First-principles data

When lutetium zinc sulfide (Lu2ZnS4) [#227] is calculated with DFT (PBE), the E_f is -1.68 eV/atom.